collision-limit rate theory on r2SCAN-D4//ωB97X-D3(BJ) predicts that the ligand exchange Hf(N(CH3)2)4 + Al(CH3)3 → Hf(N(CH3)2)3(CH3) + Al(N(CH3)2)(CH3)2 in the gas phase (remark: not checked against measurements; no saddle was found, and the real rate may be far lower; one step's saddle wasn't found in DFT; the pair may be trapped as a complex) has a log10 of an upper limit on the rate constant (cm³ molecule⁻¹ s⁻¹) at 100 °C in the high-pressure limit of -10.3, a log10 of an upper limit on the rate constant (cm³ molecule⁻¹ s⁻¹) at 200 °C in the high-pressure limit of -10.1, a log10 of an upper limit on the rate constant (cm³ molecule⁻¹ s⁻¹) at 300 °C in the high-pressure limit of -10.0 and a log10 of an upper limit on the rate constant (cm³ molecule⁻¹ s⁻¹) at 400 °C in the high-pressure limit of -9.9.

r2SCAN gives the Ga_Al substitutional defect near the Al2O3/In0.5Ga0.5As(001) interface (cation-terminated In0.5Ga0.5As face) (2.0 Å into the amorphous Al2O3 from interface 2, the lower cation-terminated (001) face of In0.5Ga0.5As against Al2O3, at a site bonded to 4 O, Fermi level at the VBM of In0.5Ga0.5As, against α-Ga and fcc Al) (remark: one site in one model; includes a wider rearrangement of the stack; not checked against measurements) a formation energy for a defect charge of 0 of 2.57 eV.

optB88-vdW//rev-vdW-DF2 predicts that the reaction Rh(cod)Cp(g) + 23/2 O3(g) → Rh(s) + 13 CO2(g) + 17/2 H2O(g) (cod: 1,5-cyclooctadiene) (remark: this method missed its lab check, putting depositions too far uphill) has a ΔE_elec of reaction of -87.56 eV, a Gibbs reaction energy at 200 °C, all gases at 1 bar each of -93.28 eV, a Gibbs reaction energy at 300 °C, all gases at 1 bar each of -94.58 eV and a Gibbs reaction energy at 400 °C, all gases at 1 bar each of -95.85 eV.

r2SCAN gives H interstitial in an amorphous In-Si mixed oxide (In:Si = 14:1 by moles of metal) (charge -1, hydroxyl O bonded to In at 2.23, 2.29 and 2.32 Å, next O at 1.92 Å from H) (remark: a learned potential made the glass; this method's wavenumbers just missed their lab check) an ω(O-H), harmonic stretch of 3507 cm-1, an interatomic distance of the O–H bond of 0.977 Å and a q_Bader(H) of 0.56 e.

ωB97M-V/SMD//B3LYP-D4 gives the reaction of the OH⁻ anion with Si(OH)3–Ge(SiH3)3 (model compound for SiGe) that cleaves the Si–Ge linkage in water (microsolvated by 3 extra waters, 1 mol/L etchant, associative route) (remark: this method missed its lab check) an E_elec(PC) rel. to isolated reactants of -164.7 kJ mol⁻¹.

r2SCAN+rVV10 predicts that the band of the symmetric Si-C stretch of CH3 bonded to Mo and Si (one mode per cell) at the reacting site before the step Cl* + SiMe3* → SiMe3Cl (earlier: SiMe3Cl dissociates at its bond to Cl) on clean (110) surface of molybdenum (cell area 1.1 nm²) (remark: not checked against measurements) has a per-cell infrared absorption intensity for light polarized normal to the surface of 3.2 km/mol.

HSE06 on r2SCAN geometries predicts that an O atom (bonded to 2 Ga and 2 Zn; 3.49 Å from the defect) at interstitial H (charge +1; as a hydroxyl; nearest metals Zn at 2.3 Å, Ga at 2.6 Å, Ga at 2.6 Å, Zn at 2.6 Å and Zn at 2.7 Å) in amorphous gallium zinc oxide with an atomic Ga:Zn ratio of 1:1 (remark: such values missed their lab check; a learned potential made the glass; the sign means little, as η is near 1) has a C_Q(¹⁷O) of -2.25 MHz.

RPBE//rev-vdW-DF2 predicts that CH3C(C)OH adsorbed on the Ir (100) facet (remark: the same calculation in rev-vdW-DF2 missed its lab check) has a ΔE_form with CH4, H2O and H2 gases as the energy reference of 3.19 eV.

transition-state theory with Eckart tunneling on PBE0-D3(BJ)//ωB97X-D3(BJ) predicts that the homogeneous gas-phase protolytic reaction between MoO2(OH)Cl and H2O producing MoO2(OH)2 and HCl (remark: the same calculation in ωB97M-V missed its lab check on rates) has a log₁₀ of the rate coefficient in cm³ molecule⁻¹ s⁻¹ at 100 °C in the high-pressure limit of -19.7, a log₁₀ of the rate coefficient in cm³ molecule⁻¹ s⁻¹ at 200 °C in the high-pressure limit of -18.4, a log₁₀ of the rate coefficient in cm³ molecule⁻¹ s⁻¹ at 300 °C in the high-pressure limit of -17.6 and a log₁₀ of the rate coefficient in cm³ molecule⁻¹ s⁻¹ at 400 °C in the high-pressure limit of -16.9.

B3LYP-D4/C-PCM gives the transition state for acid hydrolysis of the W-O bond of WO2(OH)-OWO2OH (a WO3 cluster model) by H3O⁺ in water (no further explicit waters, etchant at 1 mol/L, hydrolysis; at this point: W-O breaks) a d(W–O) for the bond to the leaving group of 3.012 Å and a magnitude of the imaginary vibrational frequency of 82 cm-1.

HSE06 predicts that oxygen vacancy in amorphous Ga–Sn–O (Ga:Sn = 1:1) (Fermi level at the conduction band edge, relative to ½O2) (remark: a learned potential made the glass; not checked against measurements; some of its traps are shallow in r2SCAN, and may ionise in a larger cell; at some sites another trap is over 1 eV lower) has a standard deviation of the formation energy over sites, charge state 0 of 0.57 eV.

r2SCAN+rVV10 gives a single Fe adatom on monolayer MoSe2 an adatom–Se bond length (shortest) at the most stable site of 2.26 Å, a zad − z_top(clean) at the lowest-energy site of 1.01 Å, a Bader charge at the preferred adsorption site of 0.57 e and an absolute Hirshfeld spin moment of the adatom at its most stable site of 2.48 μ_B.

r2SCAN ΔSCF predicts that a metal with a share of the trapped electrons at an O vacancy (charge 0) in amorphous indium zinc oxide with an atomic In:Zn ratio of 1:5 (remark: not checked against measurements; a learned potential made the glass; some sites may ionize in a larger cell; some sites include a lasting rearrangement of the glass) has an avg. ΔBE(Zn 2p) (29 Zn sites, vs. mean Zn BE of the defect-free film) of 0.08 eV, a Zn 2p CLS (min. of 29 Zn sites, site BE minus average Zn BE in the defect-free film) of -0.46 eV, a ΔBE(Zn 2p) relative to the Zn mean in the defect-free film (max of 29 Zn sites) of 0.73 eV, a 1-standard-deviation spread of the Zn 2p XPS chemical shift over the 29 sites at which that atom is zinc of 0.30 eV, an avg. ΔBE(Zn 2p) (4 sites bonded to 2 O, vs. mean Zn BE of the defect-free film) of 0.55 eV and an avg. ΔBE(Zn 2p) (25 sites bonded to 3 O, vs. mean Zn BE of the defect-free film) of 0.00 eV.

RPBE//rev-vdW-DF2 predicts that the reaction WO2Cl2* → WOCl2* + O* on Si-terminated tetragonal WSi2(112) precovered with 12.1 O per nm² (1.24 nm² cell) (remark: the surface itself rearranges; the layer rearranges into a higher form than its reference, and a lower one may exist; an adsorbed state may be short-lived; it may split as it lands; the barrier may be far too high, as the path may not begin at the reactant's lowest pose; may include a further rebuilding of the surface; only an estimate, as no saddle converged; the reactant is unbound in this method, so this means little) has a forward barrier Ea,fwd, referenced to the adsorbed reactant of 0.43 eV.

ωB97X-D3(BJ) predicts that the first-order saddle point along the gas-phase oxidative-addition pathway from PtCl2(CO) + Cl2 to PtCl4(CO) (singlet PES) (remark: spin-contaminated) has a magnitude of the imaginary vibrational frequency of 424 cm-1, a Hirshfeld charge of the first reactant fragment of -0.08 e and an absolute value of the total spin population summed over the first reactant's atoms of 0.36.

BEEF-vdW on rev-vdW-DF2 geometries predicts that an ordered monolayer of the carboxylic acid C12H24O2 (R-COOH → RCOO* + ½ H2, R = undecyl) on (110) face of bare tantalum (grafting density 4.35 molecules/nm², 1 per simulation cell) (remark: this kind of calculation missed its lab check; such changes were mostly too negative; a carboxylate has bent over, and binds through its carbon too) has a Φ_coated − Φ_uncoated of -1.43 eV.